| Crystal | Space group | System | Method | Result | lab value |
|---|---|---|---|---|---|
| Al2ScGaN4 | R3m, rhombohedral | - | PET-OMAD-S+D3(BJ) (machine-learned potential) | lowest zone-center optical phonon frequency (negative if imaginary) 139.8 1/cm; average lattice thermal conductivity at 300 K 13.55 W/mK; in-plane (⊥ c) lattice thermal conductivity at 300 K 16.08 W/mK; isotropic average of the lattice thermal conductivity tensor at 300 K in the absence of isotopic disorder 13.61 W/mK | - |
| 8H-ZnS | - | pressure: 12 GPa | DFT (PBEsol) | lowest zone-center optical phonon frequency (negative if imaginary) 29.54 1/cm; average lattice thermal conductivity at 300 K 19.98 W/mK; c-axis lattice thermal conductivity at 300 K 17.32 W/mK; isotropic average of the lattice thermal conductivity tensor at 300 K in the absence of isotopic disorder 22.62 W/mK | ZnS (F-43m) at ambient pressure: thermal conductivity = 27 W/(m K) (m-ZnS grade); ZnS (phase not stated) at ambient pressure: thermal conductivity = 0.26 W/(cm K), or 26 W/(m K) (300 K) |
| Be2CuGaTe4 | I-42m, tetragonal | - | DFT-LDA | lowest zone-center optical phonon frequency (negative if imaginary) 75.84 1/cm; mean high-frequency relative permittivity 9.890; mean long-wavelength refractive index 3.145 | - |
| GeGaSbSe | P3m1, trigonal | - | rev-vdW-DF2 | lowest zone-center optical phonon frequency (negative if imaginary) 48.29 1/cm | - |